First-principles data

amorphous In-Ga-Zn oxide (In:Ga:Zn = 3:2:1), O atom (bonded to 1 In, 1 Ga and 1 Zn at 1.83 to 2.15 Å), defect-free, quenched sample 3; r²SCAN (remark: such values missed their lab check; a learned potential made the glass); ¹⁷O QCC (C_Q): 4.74 MHz; electric field gradient asymmetry parameter: 0.42
amorphous InGaZnO_x (In/Ga/Zn molar ratio 10/1/1), O atom (bonded to 1 In and 3 Zn; to 2 In and 2 Zn without the defect; 3.12 Å from the defect) at an O vacancy holding one H (charge -1; as H on metal; the missing O was bonded to 4 In; nearest metals In at 2.0 Å, In at 2.4 Å, Zn at 2.6 Å, In at 2.8 Å and In at 2.8 Å); r²SCAN (remark: such values missed their lab check; a learned potential made the glass; it may ionize in a larger cell; metals trap two of the electrons, and in HSE06 such forms are almost never as stable as charge +1; includes a lasting rearrangement of the glass); ¹⁷O QCC (C_Q): -0.78 MHz; electric field gradient asymmetry parameter: 0.68
amorphous GaZnO_x (Ga/Zn = 5/1), O atom (bonded to 2 Ga; to 3 Ga without the defect; 2.06 Å from the defect) at an O vacancy (charge +2; the missing O was bonded to 4 Ga; nearest metals Ga at 2.0 Å, Ga at 2.1 Å, Ga at 2.3 Å, Ga at 2.4 Å and Ga at 3.6 Å); HSE06 on r²SCAN geometries (remark: such values missed their lab check; a learned potential made the glass); ¹⁷O QCC (C_Q): -5.94 MHz
amorphous In-Ga-Zn oxide (In:Ga:Zn = 4:1:1), O atom (bonded to 2 In and 1 Ga; 3.69 Å from the defect) at interstitial H (charge -1; as a hydroxyl; nearest metals Zn at 2.5 Å, In at 2.5 Å, In at 2.7 Å, In at 2.8 Å and In at 3.0 Å); HSE06 on r²SCAN geometries (remark: such values missed their lab check; a learned potential made the glass; metals trap two of the electrons, and in HSE06 such forms are almost never as stable as charge +1; includes a lasting rearrangement of the glass); ¹⁷O QCC (C_Q): 3.28 MHz
amorphous Ga-Zn oxide (Ga:Zn = 2:1), O atom (bonded to 2 Ga and 1 Zn; 3.54 Å from the defect) at interstitial H (charge -1; as H on metal; nearest metals Ga at 1.6 Å, Ga at 3.3 Å, Ga at 3.4 Å, Ga at 3.5 Å and Ga at 3.5 Å); HSE06 on r²SCAN geometries (remark: such values missed their lab check; a learned potential made the glass; usually not the lowest form at this charge); ¹⁷O QCC (C_Q): 4.78 MHz
amorphous InZnO_x (In/Zn = 1/2), O atom (bonded to 1 In and 3 Zn at 1.91 to 2.08 Å), melt-quench model no. 7, without defects; HSE06 on r²SCAN geometries (remark: such values missed their lab check; a learned potential made the glass); ¹⁷O QCC (C_Q): -1.22 MHz
amorphous GaZnO_x (Ga/Zn = 1/1), O atom (bonded to 1 Ga and 2 Zn; 3.87 Å from the defect) at an O vacancy holding two H (charge +2; as one H on metal and a hydroxyl; the missing O was bonded to 1 Ga and 2 Zn; nearest metals Ga at 1.7 Å, Zn at 2.1 Å, Zn at 2.1 Å, Zn at 2.9 Å and Zn at 3.8 Å); LAK on r²SCAN geometries (remark: such values missed their lab check; a learned potential made the glass); ¹⁷O QCC (C_Q): 4.87 MHz
amorphous InGaZnO_x (In/Ga/Zn molar ratio 2/3/1), O atom (bonded to 2 In and 1 Ga at 1.83 to 2.14 Å), melt-quench model no. 5, without defects; HSE06 on r²SCAN geometries (remark: such values missed their lab check; a learned potential made the glass); ¹⁷O QCC (C_Q): 4.36 MHz
amorphous InZnO_x (In/Zn = 5/1), O atom (bonded to 3 In at 2.05 to 2.11 Å), melt-quench model no. 7, without defects; r²SCAN (remark: such values missed their lab check; a learned potential made the glass); ¹⁷O QCC (C_Q): 5.56 MHz; electric field gradient asymmetry parameter: 0.28
amorphous InGaO_x (In/Ga = 1/2), O atom (bonded to 1 In and 3 Ga; 3.97 Å from the defect) at interstitial H (charge -1; as a hydroxyl; nearest metals Ga at 2.5 Å, Ga at 2.5 Å, Ga at 2.5 Å, Ga at 2.6 Å and In at 2.8 Å); r²SCAN (remark: such values missed their lab check; a learned potential made the glass; metals trap two of the electrons, and in HSE06 such forms are almost never as stable as charge +1; includes a lasting rearrangement of the glass; the sign means little, as η is near 1); ¹⁷O QCC (C_Q): 2.21 MHz; electric field gradient asymmetry parameter: 0.95
amorphous InGaZnO_x (In/Ga/Zn molar ratio 3/1/1), O atom (bonded to 3 In and 1 Zn; 3.36 Å from the defect) at interstitial H (charge -1; as a hydroxyl; nearest metals Zn at 2.6 Å, In at 2.9 Å, In at 2.9 Å, Ga at 3.0 Å and In at 3.1 Å); HSE06 on r²SCAN geometries (remark: such values missed their lab check; a learned potential made the glass; it may ionize in a larger cell; metals trap two of the electrons, and in HSE06 such forms are almost never as stable as charge +1); ¹⁷O QCC (C_Q): -1.97 MHz
amorphous InGaZnO_x (In/Ga/Zn molar ratio 2/1/3), O atom (bonded to 2 In and 1 Zn; 3.75 Å from the defect) at an O vacancy holding two H (charge +2; as one H on metal and a hydroxyl; the missing O was bonded to 4 In; nearest metals In at 2.2 Å, In at 2.2 Å, In at 2.5 Å, Zn at 3.0 Å and In at 3.1 Å); r²SCAN (remark: such values missed their lab check; a learned potential made the glass; includes a lasting rearrangement of the glass); ¹⁷O QCC (C_Q): -3.72 MHz; electric field gradient asymmetry parameter: 0.76
amorphous InGaO_x (In/Ga = 1/1), O atom (bonded to 3 In and 1 Ga; 3.65 Å from the defect) at an O vacancy with one H 3.2 Å away (charge -1; as H on metal; the missing O was bonded to 1 In and 2 Ga; the metals nearest to the vacant site are In at 1.7 Å, Ga at 1.7 Å, Ga at 2.2 Å, Ga at 2.6 Å and Ga at 3.5 Å); r²SCAN (remark: such values missed their lab check; a learned potential made the glass; metals trap two of the electrons, and in HSE06 such forms are almost never as stable as charge +1; includes a lasting rearrangement of the glass); ¹⁷O QCC (C_Q): 2.77 MHz; electric field gradient asymmetry parameter: 0.81
amorphous InGaZnO_x (In/Ga/Zn molar ratio 1/1/4), O atom (bonded to 4 Zn; 2.91 Å from the defect) at interstitial H (charge -1; as H on metal; nearest metals Zn at 1.8 Å, Ga at 1.8 Å, Zn at 2.2 Å, Zn at 2.5 Å and Zn at 2.7 Å); r²SCAN (remark: such values missed their lab check; a learned potential made the glass; usually not the lowest form at this charge); ¹⁷O QCC (C_Q): 1.72 MHz; electric field gradient asymmetry parameter: 0.47
Ga2O3 (amorphous), O atom (bonded to 3 Ga at 1.83 to 2.09 Å), melt-quench model no. 8, without defects; HSE06 on r²SCAN geometries (remark: such values missed their lab check; a learned potential made the glass); ¹⁷O QCC (C_Q): 6.10 MHz
amorphous InZnO_x (In/Zn = 1/5), O atom (bonded to 4 Zn; 3.45 Å from the defect) at an O vacancy (charge +2; the missing O was bonded to 4 Zn; nearest metals Zn at 1.7 Å, Zn at 2.4 Å, Zn at 2.7 Å, Zn at 2.9 Å and In at 3.1 Å); LAK on r²SCAN geometries (remark: such values missed their lab check; a learned potential made the glass; includes a lasting rearrangement of the glass); ¹⁷O QCC (C_Q): 1.66 MHz
amorphous InZnO_x (In/Zn = 2/1), O atom (bonded to 3 In at 2.07 to 2.11 Å), melt-quench model no. 4, without defects; r²SCAN (remark: such values missed their lab check; a learned potential made the glass); ¹⁷O QCC (C_Q): 5.20 MHz; electric field gradient asymmetry parameter: 0.31
amorphous InGaZnO_x (In/Ga/Zn molar ratio 1/4/1), O atom (bonded to 1 Ga and 3 Zn; 3.73 Å from the defect) at an O vacancy holding two H (charge +2; as one H on metal and a hydroxyl; the missing O was bonded to 2 Ga and 1 Zn; nearest metals Ga at 1.8 Å, Ga at 1.9 Å, Zn at 2.6 Å, Ga at 2.9 Å and Ga at 3.7 Å); HSE06 on r²SCAN geometries (remark: such values missed their lab check; a learned potential made the glass); ¹⁷O QCC (C_Q): 2.38 MHz
amorphous InGaZnO_x (In/Ga/Zn molar ratio 1/2/1), O atom (bonded to 1 In, 2 Ga and 1 Zn; 3.37 Å from the defect) at an O vacancy holding one H (charge -1; as H on metal; the missing O was bonded to 2 In, 1 Ga and 1 Zn; nearest metals Zn at 1.9 Å, In at 2.3 Å, In at 2.3 Å, Ga at 2.5 Å and In at 3.4 Å); LAK on r²SCAN geometries (remark: such values missed their lab check; a learned potential made the glass; it may ionize in a larger cell; metals trap two of the electrons, and in HSE06 such forms are almost never as stable as charge +1; the sign means little, as η is near 1); ¹⁷O QCC (C_Q): -2.46 MHz
amorphous InGaZnO_x (In/Ga/Zn molar ratio 2/1/2), O atom (bonded to 2 In, 1 Ga and 1 Zn at 1.85 to 2.56 Å), melt-quench model no. 7, without defects; HSE06 on r²SCAN geometries (remark: such values missed their lab check; a learned potential made the glass); ¹⁷O QCC (C_Q): 3.58 MHz
amorphous In-Ga-Zn oxide (In:Ga:Zn = 5:1:6), O atom (bonded to 1 In, 1 Ga and 2 Zn; 2.79 Å from the defect) at an O vacancy with one H 2.7 Å away (charge -1; as H on metal; the missing O was bonded to 1 In and 3 Zn; the metals nearest to the vacant site are Zn at 1.6 Å, Zn at 1.8 Å, In at 2.0 Å, Zn at 2.2 Å and Zn at 3.1 Å); LAK on r²SCAN geometries (remark: such values missed their lab check; a learned potential made the glass; it may ionize in a larger cell; metals trap two of the electrons, and in HSE06 such forms are almost never as stable as charge +1); ¹⁷O QCC (C_Q): 2.15 MHz
amorphous InGaO_x (In/Ga = 1/5), O atom (bonded to 1 In and 2 Ga at 1.85 to 2.15 Å), melt-quench model no. 7, without defects; HSE06 on r²SCAN geometries (remark: such values missed their lab check; a learned potential made the glass); ¹⁷O QCC (C_Q): 4.58 MHz
amorphous InZnO_x (In/Zn = 1/1), O atom (bonded to 2 In and 2 Zn; 3.09 Å from the defect) at an O vacancy holding two H (charge 0; as two H on metals; the missing O was bonded to 2 In and 2 Zn; nearest metals Zn at 2.0 Å, In at 2.1 Å, Zn at 2.5 Å, In at 2.7 Å and In at 3.4 Å); r²SCAN (remark: such values missed their lab check; a learned potential made the glass; the structure isn't a minimum in HSE06); ¹⁷O QCC (C_Q): 3.07 MHz; electric field gradient asymmetry parameter: 0.71
amorphous InGaO_x (In/Ga = 2/1), O atom (bonded to 3 In at 2.07 to 2.12 Å), melt-quench model no. 3, without defects; HSE06 on r²SCAN geometries (remark: such values missed their lab check; a learned potential made the glass); ¹⁷O QCC (C_Q): 6.61 MHz
InGaZnO4 (amorphous, low density, 5.24 g/cm³), O atom (bonded to 1 In and 2 Zn; to 2 In and 1 Zn without the defect; 2.63 Å from the defect) at an O vacancy with one H 2.3 Å away (charge +1; as H on metal; the missing O was bonded to 1 In, 1 Ga and 1 Zn; the metals nearest to the vacant site are In at 2.1 Å, Zn at 2.4 Å, Ga at 3.3 Å, In at 3.5 Å and Zn at 3.7 Å); HSE06 on r²SCAN geometries (remark: such values missed their lab check; a learned potential made the glass; includes a lasting rearrangement of the glass; the sign means little, as η is near 1); ¹⁷O QCC (C_Q): 4.40 MHz
amorphous InGaZnO_x (In/Ga/Zn molar ratio 1/3/2), O atom (bonded to 1 Ga and 2 Zn; 3.04 Å from the defect) at an O vacancy with one H 3.9 Å away (charge -1; as H on metal; the missing O was bonded to 2 Ga and 1 Zn; the metals nearest to the vacant site are Zn at 1.2 Å, Ga at 1.8 Å, Ga at 2.2 Å, Zn at 3.1 Å and Zn at 3.6 Å); HSE06 on r²SCAN geometries (remark: such values missed their lab check; a learned potential made the glass; metals trap two of the electrons, and in HSE06 such forms are almost never as stable as charge +1; includes a lasting rearrangement of the glass); ¹⁷O QCC (C_Q): 4.34 MHz
amorphous InZnO_x (In/Zn = 1/3), O atom (bonded to 2 In and 2 Zn; 3.90 Å from the defect) (the lower in coupling of 2 such) at an O vacancy with one H 4.1 Å away (charge -1; as H on metal; the missing O was bonded to 1 In and 3 Zn; the metals nearest to the vacant site are In at 1.4 Å, Zn at 1.8 Å, Zn at 2.1 Å, Zn at 2.7 Å and Zn at 3.3 Å); r²SCAN (remark: such values missed their lab check; a learned potential made the glass; it may ionize in a larger cell; metals trap two of the electrons, and in HSE06 such forms are almost never as stable as charge +1; the sign means little, as η is near 1); ¹⁷O QCC (C_Q): -2.63 MHz; electric field gradient asymmetry parameter: 0.98
amorphous InGaZnO_x (In/Ga/Zn molar ratio 5/1/3), O atom (bonded to 2 In and 1 Ga at 1.82 to 2.19 Å), melt-quench model no. 5, without defects; r²SCAN (remark: such values missed their lab check; a learned potential made the glass); ¹⁷O QCC (C_Q): 2.77 MHz; electric field gradient asymmetry parameter: 0.24
amorphous GaZnO_x (Ga/Zn = 1/2), O atom (bonded to 4 Zn; 3.44 Å from the defect) at an O vacancy holding one H (charge +1; as H on metal; the missing O was bonded to 4 Zn; nearest metals Zn at 1.7 Å, Zn at 2.0 Å, Zn at 2.2 Å, Zn at 2.7 Å and Zn at 3.2 Å); HSE06 on r²SCAN geometries (remark: such values missed their lab check; a learned potential made the glass); ¹⁷O QCC (C_Q): 1.98 MHz